First-principles data

AlGa7Te4Se4, 2D sheet / DFT-PBE (remark: doubtful) / electron affinity (EA) 3.77 eV
wurtzite AlAs (space group P63mc), (11-20) surface, 4.0 Å film / PBE0@PBE / theoretical E_g^dir 3.540 eV [expt.: bulk AlAs (F-43m): smallest direct gap = 3.0 eV (approximate)]
rhombohedral Hf3Si3N8 (space group R3), neutral Si monovacancy, relative to the pure elements, supercell of 28 atoms / DFT-PBE / energy of formation 7.22 eV
vanadium(IV) oxide (VO2), thin film exposing the (001) face, ≈7-Å-thick layer / DFT (LDA) / magnetic moment per atom 0.19 μB/atom
cubic Cs2LiInBr6 (space group Fm-3m), neutral Cs monovacancy, relative to the pure elements, supercell of 30 atoms / DFT-PBE / energy of formation 4.86 eV
orthorhombic HfWO4(100) (space group Pmn21), film thickness 9.1 Å / DFT (r2SCAN) (remark: doubtful: the gap is so narrow that the bands may be crossed or inverted) / theoretical E_g^dir 0.165 eV
rhombohedral ScAgS2(11-20) (space group R3m), film thickness 7.4 Å / DFT-PBE / VBM depth below vacuum 5.66 eV
galena (lead sulphide), (001) face, film thickness 8.8 Å / DFT-PBEsol / γ_surf 0.31 J/m²